DFT results

Calculations on silver calcium phosphide (AgCaP) (P$\bar{6}$2m) with PET-OMAD-S+D3(BJ) (machine-learned potential) yield a formation energy of -0.87 eV/atom.
With r2SCAN meta-GGA, we obtain for Hf2WC3 (I4/mmm) a formation energy of -0.69 eV/atom.
With DFT (PBEsol), we obtain for ordered In$_{0.8}$Al$_{0.2}$P (Cm) a formation energy of -0.27 eV/atom.
With r2SCAN meta-GGA, we obtain for CoCl2 (C2/m) (remark: not the ground state; doubtful: it includes the strain energy of another functional's geometry) a formation energy of -1.01 eV/atom. When CoCl2 (CdCl2 type, R-3m) is measured, the formation enthalpy is -313 kJ/mol.
Calculations on manganese iridium zinc carbide (MnIr$_6$Zn$_5$C$_3$) (Pmma) with DFT (PBE) yield a formation energy of 0.17 eV/atom.
Calculations on Ag2InAlO4 (P1) with PBEsol+D3(BJ) (remark: doubtful: it includes the strain energy of another functional's geometry) yield a formation energy of -1.48 eV/atom.
With DFT (PBE), we obtain for NbOS (Pmn2$_1$) (remark: doubtful: it includes the strain energy of another functional's geometry) a formation energy of -1.60 eV/atom.
Calculations on ordered NbS$_{1.5}$Se$_{0.5}$ (P3m1) with MS2 (remark: doubtful: it includes the strain energy of another functional's geometry) yield a formation energy of -1.06 eV/atom.
With DFT (PBEsol), we obtain for AlYLu2O6 (R32, No. 155) a formation energy of -3.35 eV/atom.
With PBE+D3(BJ), we obtain for B2NP (P-4m2) (remark: doubtful: it includes the strain energy of another functional's geometry) a formation energy of -0.36 eV/atom.
Calculations on ordered W$_{0.5}$Mo$_{0.5}$S$_2$ (P$\bar{6}$m2) with r2SCAN meta-GGA (remark: doubtful: it includes the strain energy of another functional's geometry) yield a formation energy of -0.93 eV/atom.
With PW91, we obtain for FeS (F-43m) (remark: doubtful: it includes the strain energy of another functional's geometry) a formation energy of -0.32 eV/atom. When FeS (α, P-62c) is measured, the formation enthalpy is -100 kJ/mol (298 K).
With DFT (PBEsol), we obtain for Pb2SnTiO6 (P4/mmm) a formation energy of -1.90 eV/atom.
With r2SCAN meta-GGA, we obtain for vacancy-ordered double perovskite ZrCs$_2$I$_6$ a formation energy of -1.64 eV/atom.
Calculations on intermetallic NiZn (R$\bar{3}$m) (started as C2/m) with MACE-MPA-0 (machine-learned potential) yield a formation energy of -0.14 eV/atom.
Calculations on tantalum tungsten molybdenum phosphide (TaWMoP$_3$) (P$\bar{6}$) with PET-OMAD-S (machine-learned potential) yield a formation energy of -0.77 eV/atom.
With r2SCAN meta-GGA, we obtain for intermetallic Ni$_2$Au$_3$Al$_3$ (P4mm) a formation energy of -0.29 eV/atom.
With DFT (PBEsol), we obtain for CuGaO2 (P3m1) a formation energy of -1.10 eV/atom.
With PET-OMat-S (machine-learned potential), we obtain for LiAgB2C2 (P-3m1) a formation energy of -0.02 eV/atom.
Calculations on bismuth scandium aluminum nitride (BiSc$_6$AlN$_8$) (Pmm2) with DFT (PBE) yield a formation energy of -1.36 eV/atom.
Calculations on TiV2Si2C5 (R3m) with MACE-MPA-0 (machine-learned potential) yield a formation energy of -0.10 eV/atom.
Calculations on B4N3P (P-6m2) with PET-OMat-S+D3(BJ) (machine-learned potential) yield a formation energy of -0.29 eV/atom.
With DFT-LDA, we obtain for ordered Hf$_{0.5}$Zr$_{0.5}$O$_2$ (P$\bar{4}$m2) (remark: doubtful: it includes the strain energy of another functional's geometry) a formation energy of -3.93 eV/atom.
Calculations on ScGe2TaS6 (Fm-3m) with DFT (PBE) yield a formation energy of -0.37 eV/atom.
Calculations on SnAsGe2 (Pmm2) with PET-OMat-S (machine-learned potential) yield a formation energy of 0.20 eV/atom.
With r2SCAN meta-GGA, we obtain for Y2ScInN4 (I-4m2) a formation energy of -1.50 eV/atom.
With r2SCAN meta-GGA, we obtain for TiNi2Al (Fm-3m) a formation energy of -0.64 eV/atom.
Calculations on ordered Hg$_{0.5}$Zn$_{0.5}$Te (P3m1) with DFT (PBEsol) yield a formation energy of -0.26 eV/atom.
Calculations on ZnCr$_4$SiC$_2$ (P$\bar{6}$m2) with DFT (PBEsol) yield a formation energy of -0.17 eV/atom.
Calculations on SnCd$_5$S$_2$Se$_4$ (P3m1) with DFT (PBE) (remark: doubtful: it includes the strain energy of another functional's geometry) yield a formation energy of -0.54 eV/atom.
Calculations on gold gallium sulfide (AuGaS$_2$) (R$\bar{3}$m) with PET-OMat-S (machine-learned potential) yield a formation energy of -0.40 eV/atom.
With DFT-LDA, we obtain for cubic SrTiO3 (Pm-3m) a formation energy of -3.60 eV/atom. Experimentally, SrTiO3 (Pm-3m) has a formation enthalpy of -398.9 kcal/mol.